Computed values

At the HSE06+D3 level, Mg7HgIn8Se16S4 in P3m1 shows a net moment of 0.00 μB per atom.

According to r²SCAN, HfMoTc in Imma has a net moment of 0.00 μB per atom.

At the r²SCAN level, Mg4PdGa in #97 shows a net moment of 0.00 μB per atom.

According to r²SCAN, Cu2Ga2Te3S in C2 has a net moment of 0.00 μB per atom.

At the r²SCAN level, CeMnGe in #129 shows a net moment of 0.00 μB per atom.

At the r2SCANh level, Zr2SiN in #194 shows a net moment of 0.00 μB per atom.

At the r²SCAN level, Y2N in #166 shows a net moment of 0.00 μB per atom.

At the HSE06 level, LaMg2ZnP3 in #194 shows a net moment of 0.00 μB per atom.

At the r2SCAN+rVV10 level, La4BiTe3 in I4/mmm shows a net moment of 0.00 μB per atom.

According to HSEsol, cubic silver orthophosphate has a net moment of 0.00 μB per atom.

At the r2SCAN+rVV10 level, Ca2Zn5Ge in #63 shows a net moment of 0.00 μB per atom.

According to r²SCAN, Sc6Al2N in #225 (remark: the magnetic order is undecided) has a net moment of 0.09 μB per atom.

According to PBEsol, Hf2CAs in P63/mmc has a net moment of 0.00 μB per atom.

According to r2SCAN+rVV10, Tb3Zn2 in #139 (remark: 4f moments left out) has a net moment of 0.00 μB per atom.

At the HSE06 level, La8V7MoO32 in #1 (remark: the magnetic order is undecided) shows a net moment of 0.02 μB per atom.

At the r²SCAN level, Pd13Ga5 in C2/m shows a net moment of 0.00 μB per atom.

At the r2SCANh level, Sr23Sn4VO32 in Cmmm (remark: the magnetic order is undecided) shows a net moment of 0.05 μB per atom.

According to r²SCAN, Pt5GaP in #123 has a net moment of 0.00 μB per atom.

At the r2SCAN+rVV10 level, SrSbSe3 in #19 shows a net moment of 0.00 μB per atom.

At the r2SCAN0 level, Sr23CaZr4O32 in #65 shows a net moment of 0.00 μB per atom.

At the r2SCAN+rVV10 level, SbAs3Se6 in #2 shows a net moment of 0.00 μB per atom.

According to r²SCAN, DyCu2Ge2 in #139 (remark: 4f moments left out) has a net moment of 0.00 μB per atom.

According to r2SCAN+rVV10, Sr3Ga2 in #12 has a net moment of 0.00 μB per atom.

At the r²SCAN level, Li2MgSiO4 in Pc shows a net moment of 0.00 μB per atom.

According to r²SCAN, Zn24InGa23O24N24 in #8 has a net moment of 0.00 μB per atom.

At the r²SCAN level, YThPd2 in #38 shows a net moment of 0.00 μB per atom.

At the r2SCAN+D4 level, NdBiO2Br2 in #99 (remark: 4f moments left out) shows a net moment of 0.00 μB per atom.

According to HSE06, Ca2InAsN4 in #31 has a net moment of 0.00 μB per atom.

At the r2SCAN+rVV10 level, ordered Hf0.5Ti2.5N2 in #12 shows a net moment of 0.00 μB per atom.

According to r²SCAN, B2 NiZn (remark: the magnetic order is undecided) has a net moment of 0.10 μB per atom.

At the r²SCAN level, DyFeO3 orthoferrite (remark: 4f moments left out) shows a net moment of 0.00 μB per atom.

At the r²SCAN level, Ti13Pb3 in #25 (remark: the magnetic order is undecided) shows a net moment of 0.00 μB per atom.